Q: What does N12 give for stannite Cu2ZnGeS4 (I-42m) (+3% uniaxial strain along [001])?
A: The average volume per atom is 18.4 Å³ per atom.